1. barium indium aluminum oxide (BaInAlO₄) (I4mm, tetragonal): r2SCAN meta-GGA m_e* 0.32 mₑ
2. C₄H₁₂Cl₂CoN₂₀ (P4nc, tetragonal), under 8 GPa pressure: r2SCAN meta-GGA (remark: doubtful) m_e* 8.58 mₑ
3. C₄H₁₁NO₂S (Pmn2₁, orthorhombic), +2.25% shear deformation between [100] and [001]: rVV10 m_e* 0.98 mₑ
4. copper niobium sulfide (Cu₃NbS₄) (P4̄3m, cubic), keeping the Cu₃VS₄ lattice: revTPSS m_e* 1.23 mₑ
5. ordered Hg₀.₂Zn₀.₈S₀.₆Se₀.₄ (Imm2, orthorhombic): DFT-LDA m_e* 0.10 mₑ
6. C₆H₂₂Br₄N₂Sn (P1̄, triclinic), under 2 GPa pressure: r²SCAN+D3(BJ) m_e* 1.05 mₑ
7. Al₃CuP₂Te₂ (P4̄m2, tetragonal): GGA-PBEsol m_e* 0.39 mₑ
8. barium lanthanum niobium oxide (BaLa₂Nb₂O₉) (I4/mmm, tetragonal), uniaxial strain ε = +0.5% along [100]: r2SCAN meta-GGA m_e* 0.46 mₑ
9. AgAlO2 (Pna21): GGA-PBEsol m_e* 0.36 mₑ
10. C₈H₆I₄ (P1̄, triclinic): DFT-LDA (remark: doubtful) m_e* 5.13 mₑ
11. α-B₂O₃ (P3₁21, trigonal), uniaxial strain ε = +1.5% along [0001]: GLLB-SC (remark: doubtful: the k-points may have missed a band edge, or a crossing of bands) m_e* 1.75 mₑ
12. Na₂Nb₂OSe₃ (P3m1, trigonal): WC m_e* 0.61 mₑ